GaB4As3PSb (P1), at 12 GPa by r2SCAN0 -> theoretical minimum direct band gap 3.169 eV
changchengite (BiIrS), -3.6% uniaxial strain along [001], other dimensions held by TASK -> theoretical minimum direct band gap 1.495 eV